[DFT-PBEsol] PtPdIn [C2/m], (010) surface, 6.2 Å film: E_vac − EF = 4.71 eV
[DFT-PBEsol] rhombohedral Pd3Au2In2Sn [R3m, #160], (11-20) face, film thickness 11.1 Å: E_vac − EF = 4.53 eV
[DFT-PBEsol] cubic Sr2AuSb [Fm-3m, #225], (110) face, film thickness 8.2 Å: E_vac − EF = 3.27 eV
[DFT-r2SCAN] Hf4NbN4 [I4/m], (001) surface, 6.8 Å film: E_vac − EF = 2.99 eV
[r2SCAN+rVV10] Y2RhGa3 [P63/mmc], (10-10) surface, 14.2 Å film: E_vac − EF = 3.14 eV
[HISS] orthorhombic Zr6N2O [Pnnm, #58], (001) face, film thickness 9.7 Å: E_vac − EF = 2.80 eV
[r2SCAN+SOC] orthorhombic HfTi2Se [Cmcm, #63], (110) face, film thickness 9.9 Å: E_vac − EF = 3.30 eV
[DFT-HSE06] tetragonal Ti5In4Al [P4/mmm, #123], (101) face, film thickness 11.6 Å: E_vac − EF = 3.55 eV